DFT results

| formula | case | functional | remark | calculated HOMO–LUMO gap of the thin slab after the step (including surface states, any gaseous product removed) [eV] | vacuum-aligned highest occupied level of the product slab, free of gaseous products [eV] | bottom of the slab's unoccupied states relative to vacuum at the end of the step, with any evolved gas removed [eV] |
|---|---|---|---|---|---|---|
| Si(110), with one F on each top Si atom | etch step (*Si)SiF3 + HF(g) → *SiH + SiF4(g) (HF breaking the last Si-Si back bond; once the site has reacted with 2 F2), 1.25 nm² cell | HSE06-D3(BJ)//r²SCAN+rVV10 | its k-points omit Γ, so the gap may be too wide; may include the relief of strain in an etched pit | 2.46 | -7.38 | -4.92 |